Calculated properties

r²SCAN run on LaRh2Al3 (Cmcm) finished: electrons per atom (filled shells, La 5d) = 2.1, band centre from the Fermi level (filled shells, La 5d) = -2.13 eV, electrons per atom (filled shells, La 4f) = 0.2, band centre from the Fermi level (filled shells, La 4f) = -1.63 eV, electrons per atom (filled shells, Rh 4d) = 8.5, band centre from the Fermi level (filled shells, Rh 4d) = -2.81 eV
r²SCAN run on Sc4HfZn5 (P4/mmm) finished: mean Bader basin volume (Sc) = 12.2 Å³, mean Bader basin volume (Hf) = 17.2 Å³, mean Bader basin volume (Zn) = 23.4 Å³
r²SCAN run on LaYMgIn (F-43m) finished: absorption of a small sphere in water (400 to 700 nm) = 15 μm²/μm³, absorption of a small sphere in water (700 to 1350 nm) = 4.3 μm²/μm³
r2SCAN+rVV10 run on Ba8Bi4H2O (I4/mmm) finished: mean Bader charge (Ba) = 1.29 e, mean Bader charge (Bi) = -1.84 e, mean Bader charge (O) = -1.48 e, mean Bader charge (H) = -0.74 e
r²SCAN run on La3Ga2Al4 (C2/m) finished: states at the Fermi level per eV per atom of its element (La 5d) = 0.92, states at the Fermi level per eV per atom of its element (La 4f) = 0.056, states at the Fermi level per eV per atom of its element (Ga 4s) = 0.010, states at the Fermi level per eV per atom of its element (Ga 4p) = 0.20, states at the Fermi level per eV per atom of its element (Al 3p) = 0.25
r²SCAN run on ScTaFeRu (P4mm) finished: Neel temperature = 240 K, mean field temperature = 312 K, Curie Weiss temperature = 263 K
r2SCAN+rVV10 run on CsAgLaBr5 (C2/c) finished: formation energy = -1.71 eV/atom
r²SCAN run on CaLaNi2Ga4 (Amm2) finished: electrons per atom (filled shells, La 5d) = 2.3, band centre from the Fermi level (filled shells, La 5d) = -2.29 eV, electrons per atom (filled shells, La 4f) = 0.2, band centre from the Fermi level (filled shells, La 4f) = -1.56 eV, electrons per atom (filled shells, Ni 3d) = 8.9, band centre from the Fermi level (filled shells, Ni 3d) = -1.94 eV